Calculated properties

Sn₃TeSe₂ in #14, temperature: 300 | Boltzmann equation in PET-MAD, on a structure that the potential relaxed and DFT didn't | off-diagonal share of the lattice thermal conductivity at 300 K in an MLIP-based BTE calculation: 10.31 % | relative contribution of four-phonon processes to the scattering of heat-carrying modes at 300 K, from the Boltzmann transport equation with a machine-learned potential: 10.9 % | phonon mean free path at 50% cumulative lattice thermal conductivity at 300 K (BTE, machine-learning potential): 13.6 nm | aa component of the lattice thermal conductivity tensor at 300 K (phonon Boltzmann equation, ML interatomic potential): 1.43 W m⁻¹ K⁻¹ | lattice thermal conductivity κb at 300 K from BTE calculations with an ML potential: 0.44 W m⁻¹ K⁻¹ | MLIP-based BTE lattice thermal conductivity along c at 300 K: 1.40 W m⁻¹ K⁻¹